Calculated properties

BaLi2SiTe3Se (Cm) / SevenNet-l3i5 (machine-learned potential) / enthalpy of formation -0.97 eV atom⁻¹
AgSrCO3F (#187) / r2SCAN / enthalpy of formation -2.02 eV atom⁻¹
alpha-RbN3 (I4/mcm) / PBEsol / enthalpy of formation -0.21 eV atom⁻¹; vs experiment: formation enthalpy = -0.29 kJ/mol
Ti3Mo (Cmcm) / BEEF-vdW / enthalpy of formation -0.03 eV atom⁻¹
Ca3Al4Zn2 (P-62m) / r2SCAN+rVV10 / enthalpy of formation -0.27 eV atom⁻¹
Pt2AgS3 (P-3m1) / r2SCAN+SOC / enthalpy of formation -0.42 eV atom⁻¹
TaNbAu$_{3}$ (Cmcm, No. 63) / PBEsol / enthalpy of formation -0.13 eV atom⁻¹
Hg$_{6}$SSe$_{4}$Te (P3m1, No. 156) / r2SCAN / enthalpy of formation -0.22 eV atom⁻¹
In$_{2}$BP$_{3}$ (I$\bar{4}$m2, No. 119) / PBEsol / enthalpy of formation 0.05 eV atom⁻¹
Ba$_{4}$SeTe$_{3}$ (Cmmm, No. 65) / HSE06 / enthalpy of formation -2.10 eV atom⁻¹
Sn3Ge5 (R3m) / rSCAN (remark: doubtful: it includes the strain energy of another functional's geometry) / enthalpy of formation 0.09 eV atom⁻¹
In$_{2}$Ga$_{5}$Sb$_{4}$As$_{3}$ (Cm, No. 8) / PBEsol / enthalpy of formation -0.15 eV atom⁻¹
Au$_{2}$HgSnSeTe$_{3}$ (Cm, No. 8) / AM05 / enthalpy of formation -0.10 eV atom⁻¹
Nb$_{6}$PtAu (Pm$\bar{3}$, No. 200) / PBEsol / enthalpy of formation -0.29 eV atom⁻¹
ZrTa$_{2}$W$_{3}$ (P2/m, No. 10) / MACE-MPA-0 (machine-learned potential) / enthalpy of formation 0.04 eV atom⁻¹
Rb$_{2}$VCl$_{3}$F (Immm, No. 71) / r2SCAN+D3(BJ) (remark: not the ground state) / enthalpy of formation -2.33 eV atom⁻¹
RuIr$_{2}$Si$_{2}$ (P$\bar{3}$m1, No. 164) / r2SCAN / enthalpy of formation -0.59 eV atom⁻¹
BaZrN$_{2}$O$_{8}$ (P$\bar{3}$m1, No. 164) / HSE06 / enthalpy of formation -1.29 eV atom⁻¹
Hf3PtSe8 (P-3m1) / MS-B86bl (remark: doubtful: it includes the strain energy of another functional's geometry) / enthalpy of formation -1.06 eV atom⁻¹
Ge$_{4}$Si (R3m, No. 160) / r2SCAN / enthalpy of formation 0.01 eV atom⁻¹
Ta$_{2}$HfB$_{6}$ (P6/mmm, No. 191) / rev-vdW-DF2 (remark: doubtful: it includes the strain energy of another functional's geometry) / enthalpy of formation -0.82 eV atom⁻¹
SnAgGe (F-43m) / HSE06 / enthalpy of formation 0.27 eV atom⁻¹
BeCu2GeSeS3 (Cm) / SOGGA / enthalpy of formation -0.46 eV atom⁻¹
Ta$_{3}$CN$_{2}$ (Ima2, No. 46) / BEEF-vdW (remark: doubtful: it includes the strain energy of another functional's geometry) / enthalpy of formation -0.84 eV atom⁻¹
Ba$_{2}$Al$_{3}$Ge (P$\bar{6}$m2, No. 187) / HSE06 (remark: doubtful: it includes the strain energy of another functional's geometry) / enthalpy of formation -0.37 eV atom⁻¹
Al$_{3}$GaN$_{2}$As$_{2}$ (Amm2, No. 38) / HSE06 / enthalpy of formation -0.52 eV atom⁻¹
Ge2BO3Br (P321) / r2SCAN / enthalpy of formation -1.57 eV atom⁻¹
AlSnGe$_{2}$C$_{3}$N (Pm, No. 6) / r2SCAN / enthalpy of formation 0.11 eV atom⁻¹
Ca$_{4}$SSe$_{3}$ (P4/mmm, No. 123) / LDA / enthalpy of formation -2.28 eV atom⁻¹
CaCAs$_{2}$ (R$\bar{3}$m, No. 166) / PET-MAD-S 1.6 (machine-learned potential) / enthalpy of formation 0.10 eV atom⁻¹
wolframite-type scandium orthoniobate / WC (remark: doubtful: it includes the strain energy of another functional's geometry) / enthalpy of formation -3.35 eV atom⁻¹
Au$_{3}$AgBi$_{2}$ (I4/mmm, No. 139) / HSE06 / enthalpy of formation 0.12 eV atom⁻¹